At the rSCAN level, a 2D sheet of Mo2Se3S (remark: doubtful) shows a VBM depth below vacuum of 5.52 eV.

According to PBEsol+D3, calcium carbide-I(110) (I4/mmm) (slab thickness = 13.5 Å) has a VBM depth below vacuum of 4.94 eV.

According to HSE06 hybrid DFT, a 2D sheet of HfZrS4 (hafnium zirconium sulfide) (P2/m) (2L) has a VBM depth below vacuum of 6.90 eV.

According to HSE06 hybrid DFT, a (100) slab of Ba5P4 (barium phosphide) (Pnma) (slab thickness = 8.3 Å) has a VBM depth below vacuum of 2.36 eV.

According to DFT (PBEsol), a (100) slab of ZrTiO4 (zirconium titanate) (Pmn2_1) (slab thickness = 5.8 Å) has a VBM depth below vacuum of 7.55 eV.

According to optB88-vdW, the (110) surface of rock-salt LiCl (Fm-3m) (3.6 Å film) has a VBM depth below vacuum of 7.04 eV.

According to DFT (PBEsol), the (100) surface of GaAlS3 (C2/m) (7.6 Å film) has a VBM depth below vacuum of 6.20 eV.

According to HSE06 hybrid DFT, Rh2O3(II)-type alumina(100) (slab thickness = 7.1 Å) has a VBM depth below vacuum of 7.21 eV.